Within DFT-PBEsol, K6H2ClF3 (No. 8) is found to have an electron band mass of 0.53 mₑ. Within MS2, cubic BaSnO3 (No. 221) is found to have an electron band mass of 0.18 mₑ. When BaSnO3 (cubic perovskite, Pm-3m) is measured, the electron mass is 0.36 m_e (film, 7.6e+20 carriers per cm³, heavily n-type doped, nonparabolic band). ZrGeSi2O8 (No. 6) was studied in LAK, where its electron band mass equals 0.80 mₑ. Within PBEsol+D3(BJ), KAlSe2 (potassium aluminum selenide) (No. 140) (biaxial ε_∥ = +1.2%, (001) plane) (remark: doubtful) is found to have an electron band mass of 0.22 mₑ. Within rev-vdW-DF2, MgCN2 (No. 12) (remark: doubtful) is found to have an electron band mass of 0.94 mₑ. Within DFT-PBEsol, ordered PbS0.4Se0.4Te0.2 (No. 12) (remark: doubtful: the gap is so narrow that the bands may be inverted) is found to have an electron band mass of 0.12 mₑ. Within DFT-PBEsol, Tl2PdF3Br (No. 38) (+6.75% [001]/[100] shear strain) is found to have an electron band mass of 0.85 mₑ. C10H12N4O5S (P1) was studied in HISS (remark: doubtful), where its electron band mass equals 6.35 mₑ. Within DFT-HSE06, RbNbCl6 (rubidium niobium chloride) (No. 12) (keeping the RbVCl6 lattice) is found to have an electron band mass of 1.71 mₑ. Within DFT-r2SCAN, CsAgS3 (cesium silver sulfide) (No. 15) (biaxial ε_∥ = +2%, (001) plane) is found to have an electron band mass of 0.57 mₑ. RhTeCl (C2/m) was studied in DFT (LDA) (remark: doubtful), where its electron band mass equals 0.44 mₑ. Within DFT-PBEsol, tetragonal CaTiO3 (No. 140) (remark: doubtful) is found to have an electron band mass of 0.75 mₑ. AuCl3 (gold chloride) (No. 14) was studied in DFT (LDA), where its electron band mass equals 1.71 mₑ. C4H7I2NS2 (No. 9) (at a pressure of 10 GPa) was studied in rVV10 (remark: doubtful), where its electron band mass equals 1.89 mₑ. C16H10HgN4S4 (No. 5) (biaxial ε_∥ = -2.4%, (001) plane) was studied in DFT (LDA), where its electron band mass equals 0.72 mₑ. CdLi2SiTe4 (No. 121) was studied in DFT-HSE06, where its electron band mass equals 0.25 mₑ.